DFT results

InAs(110) on Ag3PO4(110) by r²SCAN+rVV10 with HSE06 band edges -> valence band offset ΔEv (positive if lower in Ag3PO4) 0.820 eV, conduction band offset ΔEc (positive if lower in Ag3PO4) -0.658 eV
HgF2(111) on GaAs(111)A, fit 3 by r²SCAN+rVV10 with HSE06 band edges -> valence band offset ΔEv (positive if lower in GaAs) -1.97 eV, conduction band offset ΔEc (positive if lower in GaAs) -0.786 eV
vertical Cu2WS4/phosphorene heterostructure of monolayers by r²SCAN+rVV10 with HSE06 band edges (remark: this method failed a lab check: barrier for holes) -> valence band offset ΔEv (positive if lower in Cu2WS4) 0.947 eV
ZrFe4Si2 [Pnnm] by DFT (r2SCAN) -> minimum matching area on Si(111) within 2% lattice mismatch 205 Å², epitaxial strain on Si(111) (best simple match) 3.7 %
YTaO4(11-1)/Ca4Bi2O(001) interface by r²SCAN+rVV10 -> separation work 0.681 J m-2, minimum distance across the interface d_min 2.32 angstrom, interfacial dipole -0.112 eV
hafnon (HfSiO4) by DFT (r2SCAN) -> net magnetization 0.0 μ_B/atom
hexagonal MoS2(0001)/K2SO4(100) interface by r²SCAN+rVV10 -> separation work 0.183 J m-2, minimum distance across the interface d_min 3.26 angstrom, interfacial dipole 0.213 eV
P42/mnm MgF2(101) on P-3m1 Mg3Sb2(10-11) by r²SCAN+rVV10 with HSE06 band edges -> valence band offset ΔEv (positive if lower in Mg3Sb2) -7.41 eV, conduction band offset ΔEc (positive if lower in Mg3Sb2) 1.71 eV
Au(110)/Gd2Sn2O7(110) interface by r²SCAN+rVV10 (remark: this method failed a lab check: work of separation) -> separation work 0.845 J m-2
ZnGeP2(100) on BaO2(001) by r²SCAN+rVV10 with HSE06 band edges -> valence band offset ΔEv (positive if lower in BaO2) -0.712 eV, conduction band offset ΔEc (positive if lower in BaO2) -2.70 eV
Fe3Ge [Pm-3m] by DFT (r2SCAN) -> E_form -0.1 eV per atom
Im-3m Ta(110) on Fddd Sc2Te3(001) by r²SCAN+rVV10 -> minimum distance across the interface d_min 2.80 angstrom, interfacial dipole 0.341 eV
Im-3m Li(100) on Fm-3m LaTe(100) by r²SCAN+rVV10 -> separation work 0.618 J m-2, minimum distance across the interface d_min 2.71 angstrom, contact potential difference 0.271 eV
cubic GaN(110) on LiZnP(110) by r²SCAN+rVV10 with HSE06 band edges -> valence band offset ΔEv (positive if lower in LiZnP) -1.75 eV, conduction band offset ΔEc (positive if lower in LiZnP) -0.596 eV
Ge2ON2(100) on LuNbO4(110) by r²SCAN+rVV10 with HSE06 band edges -> valence band offset ΔEv (positive if lower in LuNbO4) -0.0762 eV, conduction band offset ΔEc (positive if lower in LuNbO4) -0.821 eV
WSSe on ZrSSe by r²SCAN+rVV10 -> interlayer binding energy per unit area 15.9 meV/Å^2, interlayer separation 3.51 angstrom, interfacial dipole -0.111 eV
SrCu2O2(100)/TaON(100) interface by r²SCAN+rVV10 -> separation work 0.965 J m-2, minimum distance across the interface d_min 1.90 angstrom, interfacial dipole -1.35 eV
rock-salt SrPo by DFT (r2SCAN) -> K0 31 GPa
Cr on amorphous HfO2 by r²SCAN with HSE06 band edges (remark: a learned potential made the glass; doubtful) -> Schottky barrier to the valence band 3.99 eV
vertical CH/WTe2 heterostructure of monolayers by r²SCAN+rVV10 with HSE06 band edges -> conduction band offset ΔEc (positive if lower in WTe2) 2.49 eV
Ni3Si(110)/Mg2GeO4(110) interface by r²SCAN+rVV10 (remark: this method failed a lab check: work of separation) -> separation work 2.56 J m-2
vertical PtTe2/BiI3 heterostructure of monolayers by r²SCAN+rVV10 with HSE06 band edges (remark: unreliable, as it has next to no gap) -> conduction band offset ΔEc (positive if lower in BiI3) 0.725 eV
EuIr2As2 [P4/nmm] by DFT (r2SCAN) -> K0 152 GPa
CuPN2(110)/Ba2TiO4(001) interface by r²SCAN+rVV10 -> separation work 1.37 J m-2, minimum distance across the interface d_min 1.60 angstrom, interfacial dipole 3.64 eV
La2ZnO4(110) [Cmce] by DFT (r2SCAN) -> surface energy σ 1.0 J m-2
ε-GaSe(0001)/SrN2O6(111) interface by r²SCAN+rVV10 -> separation work 0.168 J m-2, minimum distance across the interface d_min 3.20 angstrom, interfacial dipole -0.0694 eV
OsAl2(001)/GaSb(100) interface by r²SCAN+rVV10 -> minimum distance across the interface d_min 2.63 angstrom, interfacial dipole -1.73 eV
TiN(001)/tungsten carbide-structured TaN(10−10) stack by r²SCAN+rVV10 -> ideal work of separation (W_sep) 1.66 J m-2, work of adhesion (capped at twice the metal surface energy) 1.66 J m-2, equilibrium wetting angle θeq 94.0 degrees, interface spacing 2.28 angstrom
MgGeAs2(001)/CsGeI3(11-20) interface by r²SCAN+rVV10 -> separation work 0.670 J m-2, minimum distance across the interface d_min 2.54 angstrom, interfacial dipole -0.664 eV
hexagonal YSi2(11-20) on an YPO4(100) substrate by r²SCAN+rVV10 with HSE06 band edges (remark: this method failed a lab check: a barrier's change between two metals on one substrate) -> Schottky barrier to the conduction band 2.90 eV, Schottky barrier to the valence band 4.97 eV
Fd-3m Si(111) on Cmcm Ta3N5(001) by r²SCAN+rVV10 -> minimum distance across the interface d_min 1.81 angstrom
R-3m MgCN2(01-12) on P63/mmc BaAgSb(10-12) by r²SCAN+rVV10 -> separation work 0.624 J m-2, minimum distance across the interface d_min 2.47 angstrom, interfacial dipole -0.163 eV